compound	symmetry	case	theory	result
CuAu-I ordered InGaAs2	P-4m2, tetragonal	antimony atom occupying a gallium lattice site (Sb_Ga), In and Ga in alternate (001) planes (the real alloy is mostly random), charge +2, atom: As with 1 Ga at 2.53 Å, 1 Sb at 2.63 Å and 2 In at 2.67 Å, 2.6 Å from the defect	r²SCAN	Bader charge of As (ground state) -0.57 e; change in the Bader charge of As (from the perfect crystal) 0.12 e
alpha-Ge	-	silicon-arsenic pair (Si_Ge–As_Ge), at the measured lattice, charge +1, atom: As with 1 Si at 2.43 Å and 3 Ge at 2.50 Å, part of the defect	r²SCAN	Bader charge of As (ground state) -0.57 e